{"compound": "CdGa5Al5O16", "space_group": "Cm", "system": "neutral O vacancy (site 4 of 12), 27-atom cell, from the pure elements", "method": "PBEsol", "formation energy E_f [eV]": 5.4}
{"compound": "Sc2Zr3Ti3P4", "space_group": "Pmm2", "method": "PBEsol", "mean atomic volume [A^3/atom]": 17}
{"compound": "Lu2O3", "space_group": "R-3c", "system": "(0001) surface, 7.4 Å film", "method": "HISS", "calculated min. direct gap [eV]": 4.341, "experiment": "bulk Lu2O3 (Ia-3): band gap 5.5 eV"}
{"compound": "Si2Se", "system": "neutral Se-on-Si antisite (next to 2 Se and 2 Si) in a sheet, 24-atom cell", "method": "LDA", "remark": "doubtful", "E_vac − E_VBM [eV]": 4.7}
{"compound": "(100) tetragonal ZrIn₃ surface", "space_group": "I4/mmm", "system": "10.6 Å film", "method": "r²SCAN", "average DOS within approximately ±0.2 eV of the Fermi level [states/eV per atom]": 0.681}
{"compound": "CoPd3", "space_group": "P4/mmm", "system": "(110) surface, 3.8 Å film", "method": "PBEsol+DMFT", "largest paramagnetic-state d-shell local moment at long times [Bohr magnetons]": 1.935, "largest instantaneous d-electron local moment [Bohr magnetons]": 2.021}
{"compound": "rhombohedral In₂Ga₂STe₃", "space_group": "R3m", "system": "neutral Te monovacancy (next to 6 In), 32-atom cell, from the pure elements", "method": "PBEsol", "remark": "doubtful", "formation energy E_f [eV]": 1.3}
{"compound": "(100) tetragonal SrCuNiP₂ surface", "space_group": "I4̄m2", "system": "8.0 Å film", "method": "HSEsol", "average DOS within approximately ±0.2 eV of the Fermi level [states/eV per atom]": 0.399}